Simulation summary

K2 Mg2 O7 Si2 (P-31m, #162), (10-10) slab, slab thickness = 13.2 Å; SOGGA; valence band maximum below the vacuum level 3.86 eV
Mg1 Na1 Sb1 (P4/nmm, #129), (100) slab, slab thickness = 11.5 Å; HSE06@PBE; valence band maximum below the vacuum level 4.50 eV
titanium trisulfide, neutral sulfur-on-titanium antisite (STi) in a sheet, 32-site supercell; TASK (remark: doubtful); valence band maximum below the vacuum level 5.16 eV
BiIn3Sb2Te9 (Cm), sheet, 2 layers; r2SCAN+D3(BJ) (remark: doubtful); valence band maximum below the vacuum level 5.30 eV
Ge1 Sn1 Te2 (Pmc2_1, #26), two-dimensional crystal, 1 layer thick; LDA (remark: doubtful); valence band maximum below the vacuum level 4.35 eV
Li1 Na1 Se2 Zn1 (C2/m, #12), (110) slab, slab thickness = 7.6 Å; TASK; valence band maximum below the vacuum level 5.49 eV
indium monosulfide (R-3m, #166), two-dimensional crystal, 4-layer; OFR2; valence band maximum below the vacuum level 5.87 eV
Ag1 Ga1 O4 Zn2 (I-42m, #121), (100) slab, slab thickness = 7.2 Å; PBEsol; valence band maximum below the vacuum level 6.82 eV